compound; symmetry; system; theory; result
Al5Ti2Zr; I4/mmm, tetragonal; tin atom occupying an aluminum lattice site (SnAl) (next to 8 Al and 4 Zr), 1-in-25 replacement; PBEsol; electronic DOS in a window of about ±0.4 eV centered on the Fermi energy 0.532 states/eV per atom
MnLaNP; P4/nmm, tetragonal; hafnium atom occupying a lanthanum lattice site (HfLa), 1-in-8 replacement; r²SCAN; "electronic DOS in a window of about ±0.4 eV centered on the Fermi energy 0.238 states/eV per atom; spin polarisation in the vicinity of the Fermi level 1.57 %; total magnetization of the cell 15.18 μ_B; largest local magnetic moment (spin contribution) 2.142 μ_B"